Simulation summary

HSE06@PBE predicts that Ga₄SeS₃ [P3m1] ((0001) plane strained biaxially by -1.6%) has a calculated smallest direct gap of 2.571 eV.
PBE0@PBE predicts that zinc-blende aluminum arsenide (+2.4% strain along [001], no Poisson relaxation) has a calculated smallest direct gap of 2.944 eV. In the lab, unstrained AlAs (F-43m) shows a smallest direct gap of 3.13 eV.
PBEsol+U predicts that K₂ZnO₂ [Immm] has a calculated smallest direct gap of 0.737 eV.
HSE06@PBE predicts that kyanite (Al₂SiO₅) [P1̄] has a calculated smallest direct gap of 7.852 eV. Experiment gives it a band gap of 9.4 eV (kyanite, 300 K, normal-incidence specular reflectance).